DFT results

| compound | space group | functional | atomic volume [Å³/atom] |
|---|---|---|---|
| NiTeSe | P3m1, No. 156 | revPBE | 22.0 |